DFT results

Task: estimate the r2SCAN result for VFe4AlSi2 in R-3m (at 600 K).
Answer: Λ_median of heat-carrying phonons 18 nm, median heat-carrier speed 3.6 km s⁻¹ and median phonon scattering time for heat-carrying modes 6.1 ps

Task: estimate the r2SCAN+rVV10 result for In2SiSeS2 in P-1.
Answer: square root of the per-axis mean-square displacement (MSD) of In at 0 K 0.061 Å, square root of the per-axis mean-square displacement (MSD) of Si at 0 K 0.053 Å, square root of the per-axis mean-square displacement (MSD) of Se at 0 K 0.053 Å and square root of the per-axis mean-square displacement (MSD) of S at 0 K 0.060 Å

Q: What does r2SCAN and r2SCAN+rVV10 give for Ba6AsP3 in R3 (remark: signs depend on the cell's orientation)?
A: The Pockels tensor component r13 is 0.94 pm/V, the Pockels tensor component r33 is 0.62 pm/V, the Pockels tensor component r51 is 0.36 pm/V, the Pockels tensor component r22 is 0.19 pm/V, the Pockels tensor component r41 is -0.06 pm/V and the Pockels tensor component r11 is -0.01 pm/V.

Task: estimate the r2SCAN result for Zn2SnGeN4 in Pmn2_1, #31.
Answer: mean LO phonon frequency ω_LO 78 meV

Q: What does HSE06 + spin-orbit coupling give for valence-band holes in NaBeAs in P6_3/mmc, #194?
A: The maximum power factor divided by relaxation time at 300 K with a Seebeck coefficient magnitude of at least 100 μV/K is 6.8 ×10¹⁰ W/(m K² s) and the maximum power factor divided by relaxation time at 600 K with a Seebeck coefficient magnitude of at least 100 μV/K is 30 ×10¹⁰ W/(m K² s).

Q: What does r2SCAN give for Sr2YSbO6 in R-3, #148?
A: The centroid of the Sr-projected phonon DOS is 120 cm^-1, the centroid of the Y-projected phonon DOS is 214 cm^-1, the centroid of the Sb-projected phonon DOS is 251 cm^-1 and the centroid of the O-projected phonon DOS is 397 cm^-1.

Task: estimate the r2SCAN+rVV10 result for Mn2RhS6 in C2/m, #12 (remark: has imaginary modes; without LO-TO splitting).
Answer: ω_max(Γ) 361 cm^-1

Q: What does r2SCAN+U give for Ga2V3O8 in C2/c, #15?
A: The O a-axis RMS displacement at 298 K is 0.072 Å, the rms displacement of O along the b axis at 298 K is 0.076 Å and the root mean square atomic displacement (O, ∥ c, 298 K) is 0.072 Å.

Task: estimate the HSE06 + spin-orbit coupling result for holes in β-MgAgSb in P4/nmm.
Answer: peak thermoelectric power factor per relaxation time at 300 K 0.79 ×10¹⁰ W/(m K² s), peak thermoelectric power factor per relaxation time at 600 K 3.8 ×10¹⁰ W/(m K² s) and peak thermoelectric power factor per relaxation time at 900 K 9.8 ×10¹⁰ W/(m K² s)

Task: estimate the r2SCAN+rVV10 result for CuHg2AlTe4 in Pmn2_1, #31.
Answer: Cu a-axis RMS displacement at 298 K 0.151 Å, rms displacement of Cu along the b axis at 298 K 0.143 Å, root mean square atomic displacement (Cu, ∥ c, 298 K) 0.141 Å, Hg a-axis RMS displacement at 298 K 0.172 Å, rms displacement of Hg along the b axis at 298 K 0.172 Å and root mean square atomic displacement (Hg, ∥ c, 298 K) 0.166 Å

Q: What does r2SCAN+U give for Mn3SiS2F6 in C2, #5 (temp. 300 K)?
A: The κ_ph is 1.3 W m⁻¹ K⁻¹, the κ_L (isotopically pure) is 1.3 W m⁻¹ K⁻¹, the phonon thermal conductivity κ_ph in grains of size 100 nm is 1.2 W m⁻¹ K⁻¹, the thermal diffusivity α (lattice only) is 0.55 mm²/s, the ρc_v is 2.38 MJ/(m³ K) and the anharmonic linewidth/frequency (heat-capacity-weighted, %) is 4.2.

Q: What does r2SCAN+U give for bixbyite-type Fe2O3?
A: The mean on-site force constant Φ_ii of Fe is 235 N/m and the mean on-site force constant Φ_ii of O is 194 N/m.